CaAgGe2 (space group Pnma) by HISS => DOS within ~0.4 eV of EF 0.207 states/eV per atom
YFeAl4 (space group Pmma) by DFT-HSE06 => DOS within ~0.4 eV of EF 0.330 states/eV per atom
fluorite-type PtAl2 (space group Fm-3m), Zn substituting for Pt, 6.25% Zn by DFT-r2SCAN => DOS within ~0.4 eV of EF 0.357 states/eV per atom
RuIrNi2Al4 (space group R-3m), neutral iridium vacancy, 32-site supercell by DFT (LDA) => DOS within ~0.4 eV of EF 0.411 states/eV per atom
Si3C2Ge (space group P2), substitutional bismuth impurity at the germanium site, sublattice concentration 1/4 by DFT-r2SCAN => DOS within ~0.4 eV of EF 0.080 states/eV per atom
Ta3NbV2C6 (space group P4mm), substitutional titanium impurity at the vanadium site (site 1 of 2), sublattice concentration 1/8 by DFT-r2SCAN => DOS within ~0.4 eV of EF 0.392 states/eV per atom
Pd4CuIn3 (space group P4/mmm) by TM => DOS within ~0.4 eV of EF 0.335 states/eV per atom
Hf4Al3 (space group Cmmm), neutral carbon interstitial, 28-site supercell by rev-vdW-DF2 => DOS within ~0.4 eV of EF 0.537 states/eV per atom
gamma-trititanium pentaoxide by DFT-PBEsol => DOS within ~0.4 eV of EF 0.698 states/eV per atom
La4Te3S (space group R-3m) by DFT-HSE06 => DOS within ~0.4 eV of EF 0.476 states/eV per atom
A15 Nb3Te by HSE12s => DOS within ~0.4 eV of EF 0.419 states/eV per atom
ZrSnS2Te2 (space group P3m1), substitutional antimony impurity at the tin site (next to 6 Te), sublattice concentration 1/8 by DFT-HSE06 => DOS within ~0.4 eV of EF 0.258 states/eV per atom
PdAg3 (space group P63/mmc), neutral silver on the palladium site, 24-site supercell by DFT-r2SCAN => DOS within ~0.4 eV of EF 0.238 states/eV per atom
Ta2WMo2Si3 (space group C2/c), Pb substituting for Ta, 1 in 8 by TM => DOS within ~0.4 eV of EF 0.539 states/eV per atom
LaRhSb2 (space group C2/m) by DFT-HSE06 => DOS within ~0.4 eV of EF 0.598 states/eV per atom
Ti8CN3 (space group P-4m2) by DFT-PBEsol => DOS within ~0.4 eV of EF 0.528 states/eV per atom
L12 Fe3Ga (space group Pm-3m), substitutional tungsten impurity at the iron site, sublattice concentration 1/24 by DFT-PBEsol => DOS within ~0.4 eV of EF 0.712 states/eV per atom, spin polarisation in the vicinity of the Fermi level -22.35 %, net magnetic moment of the simulation cell (spin only) 49.66 μB, maximum local spin moment 2.417 μB
Y6RhTe2 (space group P31m), neutral tellurium self-interstitial, 27-site supercell by DFT-r2SCAN => DOS within ~0.4 eV of EF 0.741 states/eV per atom
In2BiSbO4 (space group P2/m) by TM (remark: doubtful) => DOS within ~0.4 eV of EF 0.174 states/eV per atom
La8Ge3Se5 (space group R-3m), neutral selenium vacancy (site 2 of 3), 32-site supercell by DFT (LDA) => DOS within ~0.4 eV of EF 0.408 states/eV per atom
Sr2Pt3Ga4Sn (space group P-4m2), neutral platinum vacancy (5-fold site), 30-site supercell by r²SCAN+D3(BJ)-ATM => DOS within ~0.4 eV of EF 0.429 states/eV per atom
TiPd5Si (space group P4/mmm), neutral palladium vacancy (11-fold site), 28-site supercell by DFT-HSE06 => DOS within ~0.4 eV of EF 0.401 states/eV per atom
BaMg5Al2 (space group Immm), substitutional strontium impurity at the barium site, 25% Sr doping by SOGGA => DOS within ~0.4 eV of EF 0.431 states/eV per atom
Mg2PdAu4Zn (space group P4/mmm), In substituting for Au, 1 in 16 by r²SCAN+rVV10+SOC (remark: doubtful) => DOS within ~0.4 eV of EF 0.282 states/eV per atom